Calculations on the band of the symmetric C-H stretch of CH3 bonded to C (mixed with the symmetric C-H stretch of CH2 bonded to C and N; 2 modes per cell) at the reacting site after the step O-H* + SiMe3(NEt2) → O-SiMe2(NEt2)* + CH4 on low-cristobalite SiO2(101) (single-silanol coverage: 4.9 nm⁻²) (lateral cell size 1.6 nm²) with rev-vdW-DF2 (remark: such values missed their lab check in r2SCAN+rVV10; the product may have lower forms) yield a harmonic wavenumber (intensity-weighted mean) of 2943 cm-1.